DFT results

Cs$_{2}$ThCl$_{6}$ [P$\bar{3}$m1], neutral vacancy on the Cs sublattice, supercell size: 27 atoms / r²SCAN+rVV10 / total spin moment per cell 1 μ_B / maximum local spin moment 0.067 μ_B
In$_{4}$Ga$_{2}$PAs$_{5}$ [Pm], neutral vacancy on the As sublattice (site 3 of 5), supercell size: 24 atoms / HSE06 (remark: doubtful) / total spin moment per cell 0.000 μ_B / maximum local spin moment 0.000 μ_B